Computed values

1. bare (100) face of W, one impact of a neutral 8 eV He atom, incident along the normal, on a line that passes 0.90 Å from W at the top and 1.31 Å from W 1.5 Å below the top, slab at 0 K: r2SCAN molecular dynamics (remark: not checked against measurements; one trajectory, not a mean) exit energy of the reflected He 7.60 eV, fraction of incident energy retained by the reflected He 95.0 %, polar exit angle θf of scattered He, measured from the normal 57 degrees, angle between the incident and final velocities of the scattered He 123 degrees